Computed values

At the DFT-LDA level, CuSnO₂ (space group Pm) shows a lattice parameter a of 4.467 Å, a lattice constant b of 3.244 Å and a c of 10.44 Å.
According to GGA-PBE, a Cl-for-S substitution in a sheet of GeS (on 1 of 16 sublattice sites) has a lattice parameter a of 3.653 Å, a lattice constant b of 4.443 Å, a geometric thickness (center to center of the outermost atoms) of 3.645 Å, an average of the 3 shortest interatomic distances from the doping site of 2.747 Å and a relative change in area per atom of 0.158 %.
At the r²SCAN level, Zr substituting for Y in Y2Si2O7 (space group P21/m) (1 in 8) shows a lattice parameter a of 5.023 Å, a lattice constant b of 8.064 Å, a c of 7.321 Å, an average of the 7 shortest interatomic distances from the doping site of 2.304 Å and a volume change per atom of -0.670 %.
According to GGA-PBE, an O-for-N substitution (site 3 of 4) in Ge₂SiN₄ (space group P2₁/m) (on 1 of 16 sublattice sites) has a lattice parameter a of 7.999 Å, a lattice constant b of 3.057 Å, a c of 8.018 Å, an average of the 3 shortest interatomic distances from the doping site of 1.889 Å and a volume change per atom of 1.686 %.
According to GGA-PBEsol, a (10-10) film of Sc2Al (about 13 Å thick) has a lattice parameter a of 4.849 Å, a lattice constant b of 6.085 Å, a mean nearest-neighbor separation of 2.848 Å and a geometric thickness (center to center of the outermost atoms) of 11.26 Å.
At the DFT-LDA level, PtCu3 (space group P2/m) shows a lattice parameter a of 4.309 Å, a lattice constant b of 2.692 Å, a c of 8.537 Å, a volumetric mass density of 13.35 g cm⁻³, a mean nearest-neighbor separation of 2.479 Å and an angle between the a and c axes of the conventional cell of 104.3 deg.
According to GGA-PBEsol, a Zn-for-Al substitution in ordered Sc₀.₆Al₀.₄N (space group R-3m) (16.7% Zn-doped) has a lattice parameter a of 3.074 Å, a c of 37.27 Å, an average of the 6 shortest interatomic distances from the doping site of 2.206 Å and a volume change per atom of 1.158 %.
At the GGA-PBEsol level, HfNbCN (space group P4/mmm) (biaxially strained by +1.5% in the ordered crystal's own (001) plane) shows a lattice parameter a of 3.199 Å and a c of 4.487 Å.